bare InP(110), reaction WF6 → WF5* + F* (dissociative adsorption), 1.47 nm² cell by transition-state theory on rev-vdW-DF2//r2SCAN+rVV10 (remark: r2SCAN+rVV10 missed its lab check on barriers) → log10 of the rate constant of crossing the barrier in s⁻¹ (from the adsorbed state, 300 °C) 5.6, log10 of the rate constant of crossing the barrier in s⁻¹ (from the adsorbed state, 400 °C) 6.7
diamond cubic Si, nearest-neighbor Te_Si–B_Si pair, charge 0, spin 1/2, about Cs symmetry, nucleus: Si with 4 Si at 2.35 to 2.36 Å, 5.78 Å from the atom with the most spin, mean of 4 alike by DD-PBE0 on HSE06 geometries (remark: the cell is far too small for this state; sensitive to the k-mesh) → net spin on the atom (in its Voronoi cell) 0.005 electrons